DFT results

crystal, symmetry, system, functional, remark, "SF, summed over both spins [Å⁻²]", Fermi velocity averaged over the Fermi surface [×10⁵ m/s], "g(EF), electronic density of states per atom at the Fermi level [states/(eV atom)]"
L12 NbZn3, Pm-3m, -, TASK, not checked against measurements, 20.4, 6.85, 0.305
orthorhombic Ni3Sb, -, axes labelled so that a is shorter than b, r²SCAN with spin–orbit coupling, not checked against measurements, 35.0, 4.41, 0.711
C40 TaSi2, P6222, -, r²SCAN, not checked against measurements, 15.5, 5.40, 0.304
tetragonal tantalum boride Ta3B2, P4/mbm, -, GGA-PBEsol, not checked against measurements, 21.1, 6.79, 0.256
S-Al2CuMg, -, -, LAK, not checked against measurements, 25.1, 10.7, 0.262
NiAs-type IrSn, P6_3/mmc, -, GGA-PBEsol, not checked against measurements, 27.9, 8.98, 0.390
CrB-type HfAl, -, -, LAK, not checked against measurements, 24.4, 6.28, 0.492
hexagonal rhenium carbide Re2C, P6_3/mmc, -, TASK, not checked against measurements, 27.8, 9.05, 0.221
NiAs-type CuSn, P63/mmc, -, LAK, not checked against measurements, 31.9, 12.9, 0.299
ZrP, Fm-3m, -, HSE, not checked against measurements, 32.1, 9.83, 0.397
CaCu5-type YCu5, -, -, HSE, not checked against measurements, 31.5, 8.76, 0.346
cubic Li-Ru-In compound LiRuIn2, Fm-3m, -, r²SCAN with spin–orbit coupling, not checked against measurements, 30.5, 7.36, 0.481
hexagonal rhenium diboride, -, -, RPBE, not checked against measurements, 27.5, 8.06, 0.219
AuCu3-type YSn3, Pm-3m, -, LAK, not checked against measurements, 34.1, 11.4, 0.535
AlB2-type scandium diboride, P6/mmm, -, TASK, not checked against measurements, 27.9, 7.28, 0.249
tetragonal strontium silver silicide SrAg2Si2, I4/mmm, -, r²SCAN with spin–orbit coupling, not checked against measurements, 19.8, 9.03, 0.277
trigonal nickel copper antimonide NiCuSb2, P-3m1, -, r²SCAN with spin–orbit coupling, not checked against measurements, 25.8, 9.02, 0.348
tetragonal yttrium rhodium silicide YRh2Si2, I4/mmm, -, GGA-PBEsol, not checked against measurements, 20.1, 5.78, 0.450
Mg2Cu3Si, P63/mmc, -, TASK, not checked against measurements, 20.5, 9.09, 0.201
ZrCo2Si2, I4/mmm, -, RPBE, not checked against measurements, 24.2, 4.65, 0.487
cubic Mg-Cu-In compound MgCu4In, F-43m, -, TASK, not checked against measurements, 34.7, 8.59, 0.414
cubic Ca-Cu-In compound CaCu4In, F-43m, -, RPBE, not checked against measurements, 25.6, 6.25, 0.506
ScNi, Pm-3m, -, GGA-PBEsol, not checked against measurements, 43.0, 6.09, 0.669
Ni2ScAl, Fm-3m, -, RPBE, not checked against measurements, 33.5, 5.06, 0.598